First-principles data

At the r2SCAN+rVV10 level, BiHg₂TaO₃F₃ in Pc shows a volume of 15.1 Å³/atom.
At the DFT-r2SCAN level, Li8AlN in P3m1 (no spin) shows a density of 0.86 g/cm³, a cohesive energy of 2.37 eV/atom and a states at Fermi level of 0.376 per eV per atom.
At the DFT-r2SCAN level, TaSi2 in I4/mmm shows a root-mean-square Fermi velocity of 8.70 10⁵ m/s, a plasma frequency along a of 6.24 eV, a plasma frequency along b of 6.24 eV and a plasma frequency along c of 5.10 eV.
According to DFT-r2SCAN, ScCr(BO₃)₂ in R3̄ has a density of 3.82 g/cm³, an energy above competing phases of 3 meV/atom and a cohesive energy of 6.59 eV/atom.
According to DFT-r2SCAN, K₂V₄O₁₀(SeO₃) in P1 has a shear modulus of 13 GPa and a Young's modulus of 32 GPa.
According to Boltzmann equation in PET-MAD, on a structure that the potential relaxed and DFT didn't, SnGeSi₄ in P3̄m1 (temperature: 300) has a mean lattice thermal conductivity at 300 K by the Boltzmann equation in a learned potential of 36.41 W/(m K), a lattice thermal conductivity in its best direction at 300 K by the Boltzmann equation in a learned potential of 45.00 W/(m K), a lattice thermal conductivity in its worst direction at 300 K by the Boltzmann equation in a learned potential of 19.23 W/(m K), a ratio of the best direction's lattice thermal conductivity to the worst's at 300 K by the Boltzmann equation in a learned potential of 2.34, a mean lattice thermal conductivity with one isotope of each element at 300 K by the Boltzmann equation in a learned potential of 40.40 W/(m K) and a mean width of the phonons, as a share of their frequency, at 300 K by the Boltzmann equation in a learned potential of 0.32 %.
At the DFT-r2SCAN level, Ra₄Ba₂Hf₅TiO₁₈ in P3̄m1 shows an electronic permittivity by r2SCAN of 4.61.
At the DFT-r2SCAN level, AcNbO4 in I41/a shows a shear modulus of 36 GPa and a Young's modulus of 97 GPa.
According to DFT-HSE06, PtInAs in F4̄3m has a theoretical band gap of 0.00 eV.
At the r2SCAN, at 300 K with vibrations level, Lu₂FeCo₃ in P4₃32 shows a volume at 300 K with vibrations by r2SCAN of 15.15 Å³ per atom.
According to r2SCAN with the gap of HSE06, with independent particles, LiAlWMo₂O₈ in Cmc2₁ has a film's extinction coefficient k at 633 nm of 0.00 and a film's refractive index n at 633 nm of 2.71.
At the Ziman's formula (on r2SCAN's electron-phonon coupling, with PBEsol's spin-orbit correction) level, OsIr7Al8 in Pm-3m (spin-orbit: if heavy) shows a rise of the phonon-limited resistivity with temperature at 300 K in r2SCAN, with any correction for spin-orbit coupling of 0.409 % per K.